First-principles data

Compound	Symmetry	System	Theory	Mean electron mass [m_e]
Sr3Ti2SnO9	P4/mmm	-	DFT (PBEsol)	0.60
AuAsO2	R-3m	-	DFT (r2SCAN)	0.42
Na3WN3	Cc	-	DFT (r2SCAN)	0.79
alpha-alumina	-	-3.6% biaxial (0001) strain at constant perpendicular cell length	DFT (LDA)	0.44